Computed values

a learned potential, harmonic, on a structure that the potential relaxed and DFT didn't predicts that Na₂CoGeO₄ (Pmn2₁) has a frequency of the softest zone-centre optic mode with a machine-learning interatomic potential (negative when imaginary) of 86 cm^-1, a highest zone-centre mode wavenumber from an ML force field neglecting LO/TO splitting of 790 cm^-1, a MLIP-predicted frequency of the softest cell-doubling mode (negative for an unstable mode) of 17 cm^-1, a largest imaginary phonon frequency from a machine-learning potential (given as negative, 0 if none) of 0 cm^-1, a phonon ω_max (MLIP) of 818 cm^-1 and a first moment of the normalised phonon DOS from a machine-learned potential of 348 cm^-1.
r2SCAN+rVV10 gives ThSbTe (P4/nmm) a formation energy of -1.2 eV atom⁻¹.